DFT results

Within AM05, a 2D slab of TiSn2S6 [C2/m] (1 layer) (remark: doubtful: it includes the strain energy of another functional's geometry) is found to have a formation energy of -0.7 eV/atom.

The (110) facet of zinc-blende AlAs (8.0 Å film) was studied in r2SCAN, where its electron affinity equals 4.1 eV. As measured, AlAs (F-43m) has an electron affinity of 3.5 eV (approximate value).

A sheet of In3AlGa2Se4Te2 was studied in PBE (remark: doubtful), where its ionization energy equals 5.3 eV.

Within rev-vdW-DF2, a 2D slab of monoclinic GeAs [C2/m] (2 layers) is found to have an electron affinity of 4.3 eV.

Hg4TeS3 [P-43m] was studied in PET-OMat-S+D3(BJ) (machine-learned potential), where its shear modulus (Hill average) equals 13.43 GPa, its Young's modulus (Hill average) equals 36.95 GPa, its highest zone-centre vibration of the computed cell equals 243.6 cm⁻¹, its energy of mixing from HgTe and HgS in the F-43m structure equals 18.92 meV/atom, its Poisson's ratio (Hill average) equals 0.376 and its longitudinal speed of sound in a polycrystal equals 2.987 km/s.

The (11-20) facet of PdPtSbI [P3m1] (8.5 Å film) was studied in PET-OMAD-S (machine-learned potential), where its surface energy equals 0.4 J/m2.

Au substituting for Zn in Cu4Zn [I4/m] (16.7% Au) was studied in PBE, where its lattice constant a equals 5.801 Å, its lattice constant c equals 3.731 Å, its mean distance from the doped site to its 12 nearest neighbours equals 2.654 Å and its change in volume per atom equals 1.290 %.

Within HSE06@PBE, B3NP2 [Imm2] is found to have a theoretical band gap of 1.5 eV.

A 2D slab of BP was studied in r2SCAN, where its mean in-plane Young's modulus of the sheet equals 143.5 N/m.

A sheet of InS [R3m] (4 layers) was studied in PBE+D3(BJ) (remark: doubtful), where its ionization energy equals 5.9 eV.

Within PBE0@PBE, the (110) facet of InAlN2 [I-42d] (6.6 Å film) is found to have a theoretical band gap of 2.7 eV. In experiments on Al0.5In0.5N (alloy, wurtzite, P63mc), the optical gap is 2.56 eV (film, sputtered on sapphire, degenerate n-type 10^20-10^21 cm-3, Burstein-Moss shifted).

The (010) facet of CuGaSSe [Cc] (7.7 Å film) was studied in HSE06, where its theoretical band gap equals 2.4 eV. In experiments on bulk CuGaSSe (I-42d), the optical gap is 1.92 eV (temperature not clearly stated, probably 77 K, absorption).

The (101) facet of bct C [I4/mmm] (8.6 Å film, hydrogen-capped) was studied in LDA, where its electron affinity equals 1.1 eV.

Within PBE, a tantalum-on-molybdenum substitution (Ta_Mo) in a sheet of SnMoS4 (25% Ta) is found to have a work function of 5.9 eV.

Within SevenNet-l3i5 (machine-learned potential), a tin-on-silicon substitution (Sn_Si) (site 1 of 4) in TiTaSi4 [C2] (1 in 20) is found to have a substitution energy of 1.2 eV.

LiYS2 [R-3m] was studied in PW91, where its theoretical widest gap near the Fermi level equals 1.955 eV and its theoretical gap between filled and empty levels equals 1.955 eV.